Simulation summary

r2SCAN+rVV10 predicts that the reaction HCl(g) → HCl(surface, split or whole) on hydroxylated rutile SnO2(110), with 4.7 terminal OH and 4.7 bridging OH per nm², after adsorbing 1.6 HCl per nm² (cell area 1.29 nm²) (remark: not checked against measurements; sensitive to the slab's thickness) has a mean reaction energy (from zero up to this coverage) of -1.17 eV and a mean reaction energy (from 0.8 per nm² up to this coverage) of -1.29 eV.

rev-vdW-DF2//r2SCAN+rVV10 predicts that the reaction O(surface) + 2 HF(g) → 2 F(surface) + H2O(g) on fluorinated α-Al2O3(0001), with 15.3 bridging F per nm², after replacing 1.5 O per nm² by 2 F each (1.37 nm² cell) (remark: not checked against measurements; a rebuilt layer, which a real surface needn't reach) has a mean reaction energy (from zero up to this coverage) of -0.12 eV and a mean reaction energy (from 0.7 per nm² up to this coverage) of -0.08 eV.

rev-vdW-DF2//r2SCAN+rVV10 gives the reaction HF(g) → F(surface) + 1/2 H2(g) on F-covered Mo(100) at a coverage of 10.1 F atoms/nm², starting from the clean surface (cell area 0.79 nm²) (remark: r2SCAN+rVV10 missed its lab check; r2SCAN+rVV10's magnetism here may be an artefact) a mean reaction energy (from zero up to this coverage) of -1.58 eV.

r2SCAN+rVV10 gives the reaction HCl(g) → HCl(surface, split or whole) on AlN(10-10), with one NH2 on each top Al and one H on each top N, after adsorbing 8.6 HCl per nm² (0.93 nm² cell) (remark: not checked against measurements) a mean reaction energy (from zero up to this coverage) of -1.44 eV and a mean reaction energy (from 6.5 per nm² up to this coverage) of -1.46 eV.

rev-vdW-DF2//r2SCAN+rVV10 gives the reaction HCl(g) → HCl(surface, split or whole) on hydroxylated (001) surface of anatase TiO2, carrying 4.7 terminal OH per nm², with 1.6 HCl per nm² adsorbed (cell area 1.28 nm²) (remark: not checked against measurements) a mean reaction energy (from zero up to this coverage) of -0.92 eV and a mean reaction energy (from 0.8 per nm² up to this coverage) of -0.98 eV.

rev-vdW-DF2//r2SCAN+rVV10 gives the reaction OH(surface) + HBr(g) → Br(surface) + H2O(g) on hydroxyl-terminated cubic bixbyite In2O3(111) carrying 3.4 bridging OH groups per nm², after 1.1 OH groups per nm² were each replaced by one Br (cell area 1.78 nm²) (remark: not checked against measurements) a mean reaction energy (from zero up to this coverage) of -1.15 eV and a mean reaction energy (from 0.6 per nm² up to this coverage) of -1.14 eV.

rev-vdW-DF2//r2SCAN+rVV10 gives the reaction OH(surface) + 1/2 Br2(g) → Br(surface) + 1/2 O2(g) + 1/2 H2(g) on a-HfO2 surface after ligand exchange of 0.8 OH/nm² by Br, starting from 6.7 OH/nm² (cell area 1.20 nm²) (remark: not checked against measurements; one patch of a glass that a learned potential made) a mean reaction energy (from zero up to this coverage) of 1.32 eV.

rev-vdW-DF2//r2SCAN+rVV10 predicts that the reaction S(g) → S(surface) on initially bare Cu(111), after adsorbing 18.2 S per nm² (0.66 nm² cell) (remark: r2SCAN+rVV10 missed its lab check; a rebuilt layer, which a real surface needn't reach) has a mean reaction energy (from zero up to this coverage) of -3.83 eV.

rev-vdW-DF2//r2SCAN+rVV10 predicts that the reaction OH(surface) + 1/2 F2(g) → F(surface) + 1/2 O2(g) + 1/2 H2(g) on β-Si3N4(0001) with 6.0 OH and 6.0 NH per nm², after replacing 4.0 OH per nm² by F (1.50 nm² cell) (remark: not checked against measurements; the starting surface has a lower form) has a mean reaction energy (from zero up to this coverage) of -0.64 eV.

RPBE//r2SCAN+rVV10 gives the reaction HCl(g) → HCl(surface, split or whole) on initially bare Si0.5Ge0.5(100), with buckled dimers (p(2×2)), after adsorbing 4.9 HCl per nm² (cell area 1.23 nm²) (remark: r2SCAN+rVV10 missed its lab check on metals; a rebuilt layer, which a real surface needn't reach; one random arrangement of the alloy) a mean reaction energy (from zero up to this coverage) of -1.38 eV and a mean reaction energy (from 3.3 per nm² up to this coverage) of -0.43 eV.

RPBE//r2SCAN+rVV10 predicts that the reaction HCl(g) → HCl(surface, split or whole) on clean p(2×2)-reconstructed Ge(100) surface with asymmetric (buckled) dimers after uptake of 4.7 HCl/nm² (cell area 1.28 nm²) (remark: r2SCAN+rVV10 missed its lab check on metals; a rebuilt layer, which a real surface needn't reach) has a mean reaction energy (from zero up to this coverage) of -0.81 eV and a mean reaction energy (from 3.1 per nm² up to this coverage) of 0.17 eV.

HSE06//r2SCAN+rVV10 gives the reaction O(surface) + 2 HF(g) → 2 F(surface) + H2O(g) on initially bare m-ZrO2(-111) at an oxygen replacement density of 0.8 nm⁻², with 2 F taking the place of each O (cell area 1.33 nm²) (remark: not checked against measurements) a mean reaction energy (from zero up to this coverage) of -2.28 eV.

HSE06//r2SCAN+rVV10 predicts that the reaction HCl(g) → Cl(surface) + 1/2 H2(g) on clean p(2×2)-reconstructed Si(100) surface with asymmetric (buckled) dimers after uptake of 13.5 Cl atoms/nm² (cell area 1.18 nm²) (remark: r2SCAN+rVV10 missed its lab check on metals; a rebuilt layer, which a real surface needn't reach) has a mean reaction energy (from zero up to this coverage) of -1.02 eV.

RPBE//r2SCAN+rVV10 gives the reaction NH3(g) → N(surface) + 3/2 H2(g) on initially bare Al(110), after adsorbing 2.2 N per nm² (0.90 nm² cell) (remark: r2SCAN+rVV10 missed its lab check; a rebuilt layer, which a real surface needn't reach) a mean reaction energy (from zero up to this coverage) of -0.02 eV.

RPBE//r2SCAN+rVV10 predicts that the reaction O(surface) + 2 HF(g) → 2 F(surface) + H2O(g) on initially bare α-MoO3(010) with 1.5 × 10¹⁴ O atoms/cm² each replaced by 2 F (cell area 1.29 nm²) (remark: not checked against measurements; the slab may be too thin) has a mean reaction energy (from zero up to this coverage) of -0.10 eV and a mean reaction energy (from 0.8 per nm² up to this coverage) of -0.34 eV.

RPBE//r2SCAN+rVV10 gives the reaction Cl(g) → Cl(surface) on Cl-covered Ni(111) at a coverage of 1.6 Cl atoms/nm², starting from the clean surface (cell area 0.62 nm²) (remark: r2SCAN+rVV10 missed its lab check) a mean reaction energy (from zero up to this coverage) of -2.99 eV.

r2SCAN+rVV10 predicts that the reaction Cl(g) → Cl(surface) on Cl-covered Ag(111) at a coverage of 10.4 Cl atoms/nm², starting from the clean surface (cell area 0.86 nm²) (remark: this method missed its lab check; a rebuilt layer, which a real surface needn't reach) has a mean reaction energy (from zero up to this coverage) of -2.91 eV.

rev-vdW-DF2//r2SCAN+rVV10 gives the reaction OH(surface) + HBr(g) → Br(surface) + H2O(g) on hydroxylated β-Ga2O3(010) (initially 5.8 terminal and 5.8 bridging OH/nm²) with 2.9 OH/nm² replaced by Br (cell area 1.37 nm²) (remark: not checked against measurements) a mean reaction energy (from zero up to this coverage) of -0.63 eV and a mean reaction energy (from 0.7 per nm² up to this coverage) of -0.63 eV.

rev-vdW-DF2//r2SCAN+rVV10 predicts that the reaction HCl(g) → HCl(surface, split or whole) on (0001) face of low quartz (SiO2), initially adsorbate-free and closed by Si–O–Si linkages, with HCl adsorbed to an areal density of 1.4 nm⁻² (cell area 1.44 nm²) (remark: not checked against measurements; a rebuilt layer, which a real surface needn't reach) has a mean reaction energy (from zero up to this coverage) of -0.83 eV and a mean reaction energy (from 0.7 per nm² up to this coverage) of -0.82 eV.

RPBE//r2SCAN+rVV10 gives the reaction 1/2 O2(g) → O(surface) on initially bare Pt(111), after adsorbing 1.2 O per nm² (0.80 nm² cell) (remark: r2SCAN+rVV10 missed its lab check; r2SCAN+rVV10's magnetism here may be an artefact) a mean reaction energy (from zero up to this coverage) of -0.81 eV.

r2SCAN+rVV10 predicts that the reaction HCl(g) → HCl(surface, split or whole) on HCl-treated amorphous InGaZnO4 (bare before treatment, 0.9 HCl/nm² adsorbed) (cell area 1.16 nm²) (remark: not checked against measurements; one patch of a glass that a learned potential made) has a mean reaction energy (from zero up to this coverage) of -2.62 eV.

r2SCAN+rVV10 gives the reaction 1/2 F2(g) → F(surface) on F-covered Ru(0001) at a coverage of 23.8 F atoms/nm², starting from the clean surface (cell area 0.76 nm²) (remark: this method missed its lab check; a rebuilt layer, which a real surface needn't reach) a mean reaction energy (from zero up to this coverage) of -2.72 eV and a mean reaction energy (from 15.9 per nm² up to this coverage) of -2.31 eV.

RPBE//r2SCAN+rVV10 predicts that the reaction I(g) → I(surface) on initially bare NiSi(010), in the setting Pnma, whose b is the shortest axis, after adsorbing 0.9 I per nm² (1.13 nm² cell) (remark: not checked against measurements; the starting surface has a lower form) has a mean reaction energy (from zero up to this coverage) of -2.26 eV.

RPBE//r2SCAN+rVV10 gives the reaction H(g) → H(surface) on H-covered TiN(100) at a coverage of 22.4 H atoms/nm², starting from the clean surface (cell area 0.71 nm²) (remark: not checked against measurements; a rebuilt layer, which a real surface needn't reach) a mean reaction energy (from zero up to this coverage) of -2.16 eV.

RPBE//r2SCAN+rVV10 gives the reaction 1/2 F2(g) → F(surface) on F-covered Ir(111) at a coverage of 15.7 F atoms/nm², starting from the clean surface (cell area 0.76 nm²) (remark: r2SCAN+rVV10 missed its lab check) a mean reaction energy (from zero up to this coverage) of -2.03 eV and a mean reaction energy (from 11.8 per nm² up to this coverage) of -1.96 eV.